First-principles data

## an O vacancy with added 2 F near the interface of amorphous HfO2 on amorphous SiO2, 2.7 Å into the amorphous HfO2 from interface 1
DFT (r2SCAN) results
remark: one site in one model; includes a wider rearrangement of the stack; a lower structure may be missing; not checked against measurements
E<sub>B</sub> (bound if positive) relative to 2 separate interstitial F atoms at 4.7 Å in a-HfO<sub>2</sub>, for E<sub>F</sub> = E<sub>VBM</sub>(a-HfO<sub>2</sub>): 2.52 eV
E<sub>b</sub> (positive = bound) vs. 2 isolated interstitial F atoms 4.7 Å into a-HfO<sub>2</sub>, E<sub>F</sub> at midgap of a-HfO<sub>2</sub>: 1.96 eV